Calculated properties

formula; space group; system; functional; calculated E_g (direct) [eV]
Ga2 In1 N3; P-3m1, no. 164; uniaxial strain ε = -1% along [11-20]; HSE06@PBE; 2.088